Computed values

formula	system	method	remark	result
clean (-111) face of HfO2 in the monoclinic phase	F atom (bonded to Hf of the surface; F-surface Hf 1.96 Å) of reacted NF3 (split into NO (with O from the slab, with no bond to the surface) and 3 × F (on Hf)), coverage 0.76 per nm²	PBEsol ΔSCF on r2SCAN+rVV10 geometries	not checked against measurements; other products may be lower	core-level F 1s binding-energy shift (relative to F bonded to N in gaseous NF3) -5.52 eV
amorphous Al2O3 with 7.2 OH groups/nm²	F atom (bonded to Al of the surface) of reacted MoF6 (split into F5MoO (with O from the slab, with no bond to the surface) and F (on Al)), coverage 0.90 per nm²	PBEsol ΔSCF on r2SCAN+rVV10 geometries	not checked against measurements; one small patch, and a learned potential made the glass; the surface is metastable, as it has a lower form; includes a rearrangement of the slab; other products may be lower	core-level F 1s binding-energy shift (relative to F bonded to Mo in gaseous MoF6) -3.47 eV
clean NiAl(110) slab	F atom (bonded to C; one of 6 alike) of intact adsorbed hexafluoroacetylacetone (enol), coverage 1.08 per nm²	r2SCAN ΔSCF on r2SCAN+rVV10 geometries	not checked against measurements	core-level F 1s binding-energy shift (relative to F bonded to C in gaseous Hhfac, 1.34 Å from its heavy neighbour, after adding the adsorbate-free surface's work function) -2.17 eV; initial-state part of the F 1s shift (relative to F bonded to C in gaseous Hhfac, 1.34 Å from its heavy neighbour, after adding the adsorbate-free surface's work function) -0.25 eV; final-state (screening) part of the F 1s shift (relative to F bonded to C in gaseous Hhfac, 1.34 Å from its heavy neighbour, after adding the adsorbate-free surface's work function) -1.92 eV
adsorbate-free CoSi2(111) cut to expose an intact Si-Co-Si sandwich layer	F atom (bonded to Si; one of 2 alike) of intact adsorbed SiF2, coverage 0.91 per nm²	RPBE ΔSCF on r2SCAN+rVV10 geometries	not checked against measurements	core-level F 1s binding-energy shift (relative to F bonded to Si in gaseous SiF2, after adding the adsorbate-free surface's work function) -2.39 eV
bare Ru(0001) surface	F atom (bonded to C; one of 3 alike) of intact adsorbed CF3, coverage 0.99 per nm²	RPBE ΔSCF on r2SCAN+rVV10 geometries	not checked against measurements	core-level F 1s binding-energy shift (relative to F bonded to H in gaseous HF, after adding the adsorbate-free surface's work function) -3.66 eV
TiN(111) covered by 2/3 ML O + 1/3 ML OH, both on the N sites that continue the bulk lattice	F atom (bonded to Ti of the surface) of reacted ClF3 (split into Cl (on Ti), 2 × F (on Ti) and HF (with H from the slab, with no bond to the surface)), coverage 1.08 per nm²	r2SCAN ΔSCF on r2SCAN+rVV10 geometries	not checked against measurements; an idealized termination; other products may be lower	core-level F 1s binding-energy shift (relative to F bonded to Cl in gaseous ClF3, the mean over its unlike such atoms, after adding the adsorbate-free surface's work function) -5.84 eV; initial-state part of the F 1s shift (relative to F bonded to Cl in gaseous ClF3, the mean over its unlike such atoms, after adding the adsorbate-free surface's work function) -3.38 eV; final-state (screening) part of the F 1s shift (relative to F bonded to Cl in gaseous ClF3, the mean over its unlike such atoms, after adding the adsorbate-free surface's work function) -2.46 eV
4H-SiC	nearest-neighbor B_C–F_i pair, 4H polytype, charge 0, on the C site with 4 Si at 1.89 Å, atom: F with 1 B at 1.48 Å and 1 Si at 1.63 Å, part of the defect	PBEsol ΔSCF on r2SCAN geometries	such values missed their lab check, which had only other elements	core-level F 1s binding-energy shift (relative to F on C's site at charge +1) -0.16 eV
bare, unpassivated amorphous InGaZnO4	F atom (bonded to Mo, and to Ga of the surface) of intact adsorbed MoF6, coverage 0.86 per nm²	HSE06 ΔSCF on r2SCAN+rVV10 geometries	not checked against measurements; one small patch, and a learned potential made the glass; partly dissociated, with a bond stretched by over 18%; a bond of the surface opens	core-level F 1s binding-energy shift (relative to F bonded to Mo in gaseous MoF6) -1.85 eV
clean RuAl(110) slab	F atom (bonded to Mo, and to Al of the surface; F-Mo 2.09 Å, F-surface Al 1.85 Å; one of 2 alike) of intact adsorbed MoF6, coverage 1.00 per nm²	RPBE ΔSCF on r2SCAN+rVV10 geometries	not checked against measurements; partly dissociated, with a bond stretched by over 18%; at best metastable, as a reacted form is lower	core-level F 1s binding-energy shift (relative to F bonded to Mo in gaseous MoF6, after adding the adsorbate-free surface's work function) -3.60 eV
clean NiSi(010) surface (indexed in Pnma with b as the shortest axis)	F atom (in F3Si; bonded to Si; one of 3 alike) of reacted SiF4 (split into F3Si (on Si) and F (on Si)), coverage 0.89 per nm²	RPBE ΔSCF on r2SCAN+rVV10 geometries	not checked against measurements; the thin slab distorts; the surface is metastable, as it has a lower form; other products may be lower	core-level F 1s binding-energy shift (relative to F bonded to Si in gaseous SiF4, after adding the adsorbate-free surface's work function) -3.83 eV
α-cristobalite SiO2(101) with 4.9 single silanols per nm²	F atom (bonded to B; F-B 1.37 Å; one of 2 alike) of intact adsorbed BF3, coverage 0.61 per nm²	r2SCAN ΔSCF on r2SCAN+rVV10 geometries	not checked against measurements	core-level F 1s binding-energy shift (relative to F bonded to B in gaseous BF3) -2.48 eV; initial-state part of the F 1s shift (relative to F bonded to B in gaseous BF3) -1.25 eV; final-state (screening) part of the F 1s shift (relative to F bonded to B in gaseous BF3) -1.23 eV
Si(100)-2×1 surface saturated with H–Si–Si–OH dimers, all oriented the same way within a row	F atom (bonded to B; one of 3 alike) of intact adsorbed BF3, coverage 0.85 per nm²	HSE06 ΔSCF on r2SCAN+rVV10 geometries	not checked against measurements	core-level F 1s binding-energy shift (relative to F bonded to B in gaseous BF3) -4.38 eV
bare Rh(111) surface	F atom (bonded to 3 Rh of the surface) of adsorbed atomic F, coverage 1.01 per nm²	r2SCAN ΔSCF on r2SCAN+rVV10 geometries	not checked against measurements	core-level F 1s binding-energy shift (relative to F bonded to H in gaseous HF, after adding the adsorbate-free surface's work function) -6.44 eV; initial-state part of the F 1s shift (relative to F bonded to H in gaseous HF, after adding the adsorbate-free surface's work function) -0.21 eV; final-state (screening) part of the F 1s shift (relative to F bonded to H in gaseous HF, after adding the adsorbate-free surface's work function) -6.23 eV
β-Si3N4(0001) slab terminated by 6.0 NH2 and 6.0 NH per square nanometer of surface	F atom (in a molecule with no bond to the surface; bonded to H; accepting an H bond from N, donating an H bond to N) of intact adsorbed HF, coverage 0.67 per nm²	PBEsol ΔSCF on r2SCAN+rVV10 geometries	not checked against measurements	core-level F 1s binding-energy shift (relative to F bonded to H in gaseous HF) -5.38 eV
0.25 ML O(fcc)/Ir(111)-(2×2)	F atom (bonded to Mo, and to Ir of the surface; one of 2 alike) of intact adsorbed MoF6, coverage 0.98 per nm²	r2SCAN ΔSCF on r2SCAN+rVV10 geometries	not checked against measurements; partly dissociated, with a bond stretched by over 18%; a bond of the surface opens	core-level F 1s binding-energy shift (relative to F bonded to Mo in gaseous MoF6, after adding the adsorbate-free surface's work function) -4.58 eV; initial-state part of the F 1s shift (relative to F bonded to Mo in gaseous MoF6, after adding the adsorbate-free surface's work function) -1.88 eV; final-state (screening) part of the F 1s shift (relative to F bonded to Mo in gaseous MoF6, after adding the adsorbate-free surface's work function) -2.70 eV
GaN	nearest-neighbor S_N–F_i pair, charge 0, atom: F with 3 Ga at 1.98 to 2.07 Å, 1 S at 2.34 Å and 5 N at 2.35 to 2.45 Å, part of the defect	r2SCAN ΔSCF	such values missed their lab check, which had only other elements	core-level F 1s binding-energy shift (relative to F on N's site at charge +2) -3.23 eV; initial-state part of the F 1s shift (relative to F on N's site at charge +2) -3.73 eV; final-state (screening) part of the F 1s shift (relative to F on N's site at charge +2) 0.50 eV